Simulation summary

Br1 F1 Hg4 O2 (space group No. 5)
functional: HSE06
calculated minimum direct energy gap: 2.85 eV

lithium iron oxide (Li3FeO4) (space group No. 13)
functional: r2SCANh
calculated minimum direct energy gap: 2.67 eV
mass per unit volume: 3.63 g/cm^3

actinium hafnium fluoride (AcHfF7) (space group No. 146)
functional: HSE06
calculated minimum direct energy gap: 9.69 eV

YPS (space group Pnma)
functional: r2SCAN+rVV10
calculated minimum direct energy gap: 0.48 eV

K5V10O4F17 (space group Cmmm)
functional: r2SCAN+U
calculated minimum direct energy gap: 1.74 eV

barium beryllium arsenide (BaBe2As2) (space group No. 164)
functional: HSE06
calculated minimum direct energy gap: 1.05 eV

Hg3S2 (space group C2/m)
functional: HSE06
calculated minimum direct energy gap: 2.33 eV

Ho2NiMnO6 (space group P21/c)
functional: r2SCAN+U
remark: 4f levels left out
calculated minimum direct energy gap: 2.36 eV